Calculated properties

At the r²SCAN level, Pb substituting for Sn (site 1 of 2) in InSn3Te4 in P4/mmm (1 in 12) shows a substitutional energy of -0.44 eV.